Simulation summary

At the r²SCAN+rVV10//rev-vdW-DF2 level, the reaction TiI4(g) + 6 SiH2Cl2(g) → TiSi2(s) + 4 SiHCl3(g) + 2 H2(g) + 4 HI(g) (remark: this method missed its lab check, putting depositions too far uphill) shows an E_elec(products) − E_elec(reactants) of 2.57 eV, a Gibbs free energy of reaction at 200 °C and 1 bar partial pressure of each gas of 0.93 eV, a Gibbs free energy of reaction at 300 °C and 1 bar partial pressure of each gas of 0.65 eV and a Gibbs free energy of reaction at 400 °C and 1 bar partial pressure of each gas of 0.35 eV.
According to HSE06 on r²SCAN geometries, a Zn atom (bonded to 4 O; 1.88 Å from the defect) at an O vacancy with one H 6.8 Å away (charge +1; as H on metal; the missing O was bonded to 2 In, 1 Ga and 1 Zn; the metals nearest to the vacant site are Zn at 1.9 Å, In at 1.9 Å, Ga at 2.3 Å, In at 2.5 Å and In at 3.4 Å) in amorphous mixed oxide of indium, gallium and zinc in the atomic proportions 3:2:1 (remark: such values missed their lab check; a learned potential made the glass; includes a lasting rearrangement of the glass) has a ⁶⁷Zn quadrupole coupling C_Q (eQV_zz/h) of 30.2 MHz.
According to RPBE ΔSCF on r²SCAN+rVV10 geometries, a C atom (in C5H4; bonded to 2 C, and to 2 Ir of the surface) of the adsorbed product of the step C5H5* → C5H4* + H* (earlier: Cp is adsorbed alone) on bare (111)-oriented iridium surface (0.98 nm⁻² coverage) (remark: its lab check passed, but had no case like this; the product may have lower forms) has a C 1s core-level binding energy (CLBE, Fermi-level reference, aligned to one measured peak) of 284.12 eV.
At the r²SCAN level, substitutional Mo at the Al site of the Σ5 (310)[001] symmetric tilt grain boundary in CsCl-type IrAl (solute swapped for an Al atom 2.0 Å from the plane of the boundary, one per 0.85 nm² of boundary area) (remark: not checked against measurements) shows a segregation energy relative to a substitutional site in bulk IrAl (negative = favorable segregation) of -1.21 eV.
At the HSE06 level, Ge on Si's site next to S on O's site in alpha-quartz SiO2 in P3221 (charge +1, spin 1/2, about C1 symmetry, nucleus: Ge with 3 O at 1.70 to 1.72 Å and 1 S at 2.25 Å, part of the defect, 2.25 Å from the atom with the most spin) (remark: the isotropic part lacks core polarization) shows a ⁷³Ge hyperfine principal value A_1 (ordered by increasing magnitude) of 9.75 MHz, a ⁷³Ge hyperfine principal value A_2 (ordered by magnitude) of 9.92 MHz and a ⁷³Ge principal hyperfine coupling constant (largest in magnitude) of 11.4 MHz.
According to DD-RSH-CAM, Cl_Te in CdTe (remark: spin-orbit coupling matters here, and is left out; a charge may not be stable; this method missed its lab check) has a (+1/-1) defect level above the top of the valence band of 1.95 eV and a (+1/-1) defect level below the bottom of the conduction band of 0.01 eV.
According to transition-state theory on HSE06-D3(BJ)//r²SCAN+rVV10, the etch step HF(g) → F (on 1 In) + H (on 1 O) (HF splitting its H-F bond, starting over In and O) on fluorinated In2O3(111) surface of the bixbyite phase at a F coverage of 10.1 nm⁻² (cell area 1.78 nm²) (remark: not checked against measurements; a higher saddle may lie on the way; the surface has many forms, and lower ones may exist) has a log10 r (r in s⁻¹ per free site) from the gas phase at 1 Torr, 600 °C of 4.5, a lg(k/s⁻¹) at 25 °C, reactant already adsorbed of 2.2, a lg(k/s⁻¹) at 250 °C, reactant already adsorbed of 6.9 and a lg(k/s⁻¹) at 600 °C, reactant already adsorbed of 9.3.
According to r²SCAN ΔSCF on HSE06 geometries, an O atom (bonded to 1 H at 1.00 Å, 1 Ga at 2.02 Å and 2 In at 2.18 to 2.44 Å; bonded to the added H; 3.0 Å into the amorphous In3GaZn2O8 from the interface) at an O vacancy with added 2 H (charge +4; 2.1 Å into the amorphous In3GaZn2O8 from the interface) in a stack of amorphous HfO2 on amorphous In3GaZn2O8 (remark: atoms' shifts narrowly missed their lab check; one small model of the interface; includes a wider rearrangement of the stack; the passivant doesn't stay bonded at the defect) has a change in the same atom's O 1s binding energy on introducing the defect of 2.64 eV.
At the r²SCAN level, Si substituting for P at the P-core 60° perfect dislocation in InP in F-43m (Burgers vector 1/2⟨110⟩, line along ⟨110⟩, glide plane (111), core structure: glide set, with a 5/7 ring and a single period, one defect per 16.7 Å of line) shows a shortest bond length of Si at the dislocation core in the +1 charge state of 2.22 Å, a q_Löwdin(Si) at the dislocation core, defect charge q = +1 of 0.06 e, a distance r from the core center, most stable site, charge state +1 of 1.0 Å and a percentage excess in Voronoi volume, in the pristine core, at its preferred site in charge state +1 of 1.0 %.
At the HSE06 on r²SCAN geometries level, an H atom (of a hydroxyl; nearest O at 0.997 and 1.74 Å; its O has Ga at 1.97 Å (which has 5 O), In at 2.15 Å (6 O), Zn at 2.21 Å (5 O)) at interstitial H (charge +1; as a hydroxyl; nearest metals Zn at 2.5 Å, Ga at 2.6 Å, In at 2.6 Å, Ga at 2.8 Å and Ga at 2.8 Å) in amorphous mixed oxide of indium, gallium and zinc in the atomic proportions 1:4:1 (remark: such values missed their lab check, which had only other elements; a learned potential made the glass; includes a lasting rearrangement of the glass) shows a ²H quadrupolar coupling constant (C_Q) of 0.203 MHz and an electric-field-gradient (EFG) asymmetry η of 0.06.
According to HSE06 on r²SCAN geometries, an O atom (bonded to 4 In; 3.96 Å from the defect) at interstitial H (charge +1; as a hydroxyl; nearest metals Ga at 2.5 Å, In at 2.6 Å, In at 2.9 Å, In at 3.0 Å and In at 3.1 Å) in amorphous InGaO_x (In/Ga = 3/1) (remark: such values missed their lab check; a learned potential made the glass) has a C_Q(¹⁷O) of 2.59 MHz.
At the BEEF-vdW on rescaled rev-vdW-DF2 geometries level, outward migration of O at the tetragonal MoSi2(110) surface with mixed Mo/Si termination (5 O adatoms per cell (9.3 nm⁻²), the most weakly bound one resurfacing from its preferred site at most 2.15 Å deep to its preferred surface site while the rest remain adsorbed) (remark: not checked against measurements; metastable, as a structure with a displaced host atom lies lower; a whole plane shifted sideways, so it may depend on the slab's size; the highest saddle may be that of a move along the surface; the saddle leads to a state with a displaced host atom; the saddle leads to a state with another adatom moved; not the effective barrier, as the route passes a lower minimum that would trap the atom) shows an energy of the saddle point relative to the starting site, without zero-point energy of 0.14 eV.